Calculated properties

formula & system & theory & d(Mg–Sb) for the 4 closest Sb atoms [angstrom] \\
\hline
zinc-blende gallium(III) antimonide & Mg on the Ga site (Mg_Ga), charge -1 & PBEsol & 2.73 \\